Simulation summary

| Crystal | Space group | Method | Formation energy per atom [eV atom⁻¹] |
|---|---|---|---|
| BiK2NbO6 | R3 | GGA-PBEsol | -1.90 |
| Pd2Si4W3 | C2/m | GGA-PBEsol | -0.09 |